Simulation summary

| compound | symmetry | case | theory | remark | result |
|---|---|---|---|---|---|
| Ga7P3As4 | Imm2 | neutral As vacancy (site 2 of 4), 28-atom cell, from the pure elements | DFT (PBEsol) | - | formation energy 2.90 eV |
| CuYF$_{6}$ | R$\bar{3}$ | point defect Zn$_\text{Cu}$, 1 out of 4 | LDA+U | doubtful: the moment doesn't fit the electron count, so bands are partly filled on this k-mesh | total spin moment m$_{s}$ of the cell 5.983 μB; max. atomic spin moment m$_{s}$ 1.131 μB |
| ordered Ga$_{0.625}$Al$_{0.375}$As | P1 | neutral point defect As$_\text{Ga}$ (site 1 of 5), periodic cell with 32 atoms | B3LYP | - | theoretical highest occupied to lowest unoccupied eigenvalue gap 0.711 eV |
| Sn$_{3}$Pd$_{2}$Ca$_{3}$ | C2/m | (0 1 0) face, 11.5 Å thick layer | hybrid DFT (HSE06) | - | theoretical band gap 0.00 eV |
| PtCoFe$_{2}$ | I$\bar{4}$m2 | - | PBEsol+DMFT | - | maximum long-time d-shell magnetic moment in the paramagnetic phase 2.087 μB; instantaneous d-shell moment (maximum over sites) 2.537 μB |
| ZnTi$_{4}$GeC$_{2}$ | P$\bar{6}$m2 | (11$\bar{2}$0) face, 6.1 Å thick layer | hybrid DFT (HSE06) | - | theoretical band gap 0.00 eV |
| Ni$_{5}$Co$_{4}$Fe$_{4}$ | I4/m | neutral point defect Vac$_\text{Ni}$ (next to 4 Fe and 8 Ni), 26-atom supercell, referenced to the pure elements | AM05 | doubtful: it includes the strain energy of another functional's geometry | formation energy 2.10 eV |
| Mo2SSe2Te | R3m | neutral Mo-on-Te antisite, 24-atom cell, from the pure elements | MACE-MPA-0 (machine-learned potential) | doubtful: it includes the strain energy of another functional's geometry | formation energy 2.73 eV |
| Bi$_{2}$PdY$_{6}$ | P31m | neutral point defect Vac$_\text{Y}$ (11-fold site), 27-atom supercell, referenced to the pure elements | DFT (r2SCAN) | - | formation energy 1.64 eV |
| In$_{3}$NiY$_{3}$Si$_{2}$ | P31m | - | hybrid DFT (HSE06) | - | D(E) averaged from about 0.4 eV below to about 0.4 eV above E$_{F}$ 0.404 states/eV per atom |
| Al$_{2}$Co$_{4}$ScZr | P4/mmm | - | rev-vdW-DF2 | - | magnetic moment 0.17 μB per atom |
| β-WB | Cmcm | Ti substituting for W, 1 in 14 | mBEEF | doubtful: it includes the strain energy of another functional's geometry | substitution energy E$_{sub}$ -2.18 eV |
| Ga$_{3}$Al$_{3}$N$_{5}$P | P1 | - | B1WC | doubtful: it includes the strain energy of another functional's geometry | excess enthalpy over a mechanical mixture of R3 Al$_{6}$N$_{5}$P and R3 Ga$_{6}$N$_{5}$P -5.807 meV per atom |
| alpha-quartz SiO2 | P3221 | Re substituting for Si, 1 in 9 | hybrid DFT (HSE06) | doubtful: differences from other cells or methods may come from unequal k-meshes, smearings or other settings | max. atomic spin moment m$_{s}$ 0.513 μB |
| CoHfSi | Pnma | (0 1 0) face, 7.6 Å thick layer | vdW-DF-C09 | - | D(E) averaged from about 0.2 eV below to about 0.2 eV above E$_{F}$ 0.756 states/eV per atom |
| Ag$_{3}$CuO$_{4}$ | Fmmm | - | hybrid DFT (HSE06) | doubtful: it relaxed to a cell whose proportions differ from the given one's by over 8% | formation energy from the elements -0.05 eV per atom |
| Ba2OsH6 | Fm-3m | (111) surface, 18.4 Å film | hybrid DFT (HSE06) | - | slab thickness between the outermost nuclei 16.14 angstrom; separation of the closest pair of atoms 1.736 angstrom |
| RhRb$_{4}$O$_{4}$ | C2/m | - | DFT (LDA) | doubtful: the run may have ended in a false, metastable or unconverged electronic or spin state | magnetic moment 0.01 μB per atom |
| PtNb$_{5}$ | Cmmm | - | DFT (r2SCAN) | - | D(E) averaged from about 0.4 eV below to about 0.4 eV above E$_{F}$ 0.824 states/eV per atom |
| Hg4SeTe3 | P-4m2 | Sb substituting for Se, 1 in 4 | DFT (r2SCAN) | - | unit-cell parameter a 4.606 angstrom; unit cell dimension c 12.96 angstrom; mean dopant–neighbour distance over the 4 closest atoms 2.733 angstrom; per-atom volume change ΔV/V$_{0}$ 0.715 % |
| MgCa$_{4}$Te$_{4}$S | Immm | - | SCAN | doubtful: it includes the strain energy of another functional's geometry | excess enthalpy over a mechanical mixture of Immm Ca$_{4}$MgS$_{5}$ and Immm Ca$_{4}$MgTe$_{5}$ 34.54 meV per atom |
| BiSrAs | Cmcm | (0 0 1) face, 4.3 Å thick layer | SG4 | doubtful | D(E) averaged from about 0.2 eV below to about 0.2 eV above E$_{F}$ 0.972 states/eV per atom |
| Ni2AuZn | I-4m2 | (100) surface, 7.5 Å film | SevenNet-l3i5 (machine-learned potential) | - | surface energy σ 1.56 J/m2 |
| Al$_{2}$IrLa | R3m | (11$\bar{2}$0) face, 6.5 Å thick layer | vdW-DF3-opt2 | - | electron work function 3.93 eV |